When Ta2NbWO6 (R3) is calculated with HSE06 (remark: doubtful: the cell and its end members may not have kept one structure), the alloy formation enthalpy from the R3 parent compounds Nb3WO6 and Ta3WO6 is -6.514 meV atom⁻¹.